crystal, space group, system, theory, remark, result
orthorhombic Ga5Ca3, Cmcm, "r2SCAN structure, axes a < b < c", DFT (r2SCAN), -, "a-axis ρ₀λ figure of merit in the constant-mean-free-path approximation 18.1 ×10⁻¹⁶ Ω m²; product of bulk resistivity and electron mean free path for current along b, with constant mean free path 66.6 ×10⁻¹⁶ Ω m²; resistivity–mean free path product for transport along c, constant-λ approximation 44.0 ×10⁻¹⁶ Ω m²; ρ·λ (constant-MFP model, with ρ taken as 3/Tr σ) 32.2 ×10⁻¹⁶ Ω m²"
Σ31 (651)[-111] symmetric tilt grain boundary in CsCl-type RhAl, -, -, RPBE, not checked against measurements, grain boundary formation energy 1.182 J m-2
conversion of adsorbed NH3 and adsorbed oxygen into adsorbed NH2 and adsorbed OH on Ni(111), -, -, r2SCAN+rVV10//rev-vdW-DF2, not checked against measurements, Δ_rE for separately adsorbed species -0.02 eV
sapphire (aluminum oxide), -, "hydrogen interstitial (H(i)), charge 0, spin 1/2, about S6 symmetry, nucleus: Al with 6 O at 1.85 to 1.97 Å, 3.66 Å from the atom with the most spin, mean of 6 alike", PBEsol on HSE06 geometries, this charge is never the stable one; the isotropic part lacks core polarization, ²⁷Al isotropic hyperfine coupling constant 7.43 MHz; ²⁷Al dipolar hyperfine coupling b (A_∥ = a_iso + 2b) 0.73 MHz
"In-substituted GaN in the zinc blende structure, with an In cation site fraction of 4.17%", -, "stress-free, one quasi-random Ga46In2N48 cell", HSE06 on r2SCAN+rVV10 geometries, not checked against measurements, energy relative to the wurtzite phase 19.1 meV per formula unit
cubic nickel monoaluminide, Pm-3m, "vacancy-mediated aluminum self-diffusion, self-diffusion, rich limits set by the pure elements or spontaneous vacancies, ignoring other compounds", RPBE on r2SCAN geometries, the same calculation in r2SCAN missed its lab check; an upper bound; diffusion in real samples may be far faster, diffusion activation energy at the equilibrium vacancy concentration under Ni-rich conditions 2.51 eV; diffusion activation energy at the equilibrium vacancy concentration under Al-rich conditions 3.55 eV
interstitial-site O at the 77° asymmetric boundary joining (9 -5 -4 -3) and (-3 8 -5 -7) grain surfaces in Ru (hcp), -, "site ranked 3 of 116 from the most stable by a learned potential, 1.09 solute atoms per nm²", RPBE, not checked against measurements, "segregation energy E_seg, referenced to the lowest-energy site in bulk Ru (negative means segregation is favorable) -2.15 eV"
"aqueous conversion of [Al(HO2)(OH)(H2O)4]⁺ (octahedral, singlet, ligand bound by 1 O, protonated at O) to [Al(HO2)(OH)(H2O)3]⁺ (trigonal bipyramidal, singlet, ligand bound by 1 O, protonated at O)", -, "balanced by liquid water; ligand, in any protonation state: peroxide", ωB97M-V/SMD//B3LYP-D4 with no outer waters, not checked against measurements, standard Gibbs energy difference (products − reactants) at 25 °C 5.8 kJ/mol